Crystal  System  Functional  Remark  Lower bound on log10(r_uptake on Pt(111) / r_uptake on SiO2) at 250 °C  Lower bound on log10(r_uptake on Pt(111) / r_uptake on SiO2) at 350 °C  Upper limit of the common logarithm of the uptake rate on Pt(111) divided by that on SiO2, 250 °C  Upper limit of the common logarithm of the uptake rate on Pt(111) divided by that on SiO2, 350 °C
clean Pt(111) surface versus an a-SiO2 surface with 4.1 OH groups per nm²  initial uptake of HfCl4 with no inhibitor, p_precursor = 10 Pa  transition-state theory on optB88-vdW//r2SCAN+rVV10 (no better than guessing on published processes)  r2SCAN+rVV10 missed its lab check on sticking probabilities; first steps on ideal surfaces, not a film's selectivity; one patch of a glass that a learned potential made; the limits are for a further step that takes 1 s or no time; the slab has a lower form; this approach missed its lab check on selectivity; uptake on Pt(111) may be too high  -3.1  -5.1  0.0  0.1